First-principles data

tetragonal copper selenophosphate in No. 121, chromium atom occupying a copper lattice site, 4d position, fractional coordinates 0, 0.5, 0.25 by r2SCAN with HSE06 band edges => transition level above valence band (+1/0) 0.65 eV, transition level below conduction band (+1/0) 0.30 eV